Calculated properties

## orthorhombic InScTe3 (space group Cmc2_1, no. 36)
DFT-r2SCAN results
net magnetic moment: 0.0 μB/atom

## mu-Fe6Nb7
r²SCAN+rVV10 results
volume: 15 Å³/atom

## monoclinic Pt2Eu5 (space group C2/c, no. 15)
DFT-r2SCAN results
shear modulus: 15 GPa
Young's modulus: 40 GPa

## rhombohedral Hf4CN3 (space group R-3m, no. 166), B interstitial defect
DFT-r2SCAN results
remark: with one N atom pushed out of its site
binding energy of one added B atom: -2.89 eV
volume that one added B atom takes up: 14.0 Å³